First-principles data

Q: What does TASK give for Mg₂Cd₃SeSTe₃ in No. 20?
A: The hole mass (harmonic mean over directions) is 0.521 m_e.

Q: What does rev-vdW-DF2 give for V₂Se₃SH₂ in No. 160?
A: The hole mass (harmonic mean over directions) is 2.451 m_e and the energy relative to the Pm order is -1.635 meV/atom.

Q: What does r²SCAN give for Pb₂ScBiO₆ in No. 148 (ε = +1.5% along [0001], all other strain components zero) (remark: doubtful)?
A: The hole mass (harmonic mean over directions) is 1.622 m_e.

Q: What does AK13 give for Ti₃Pt₂NiSi₃ in No. 156 (under uniaxial strain of -2% in the [112̄0] direction)?
A: The hole mass (harmonic mean over directions) is 0.968 m_e.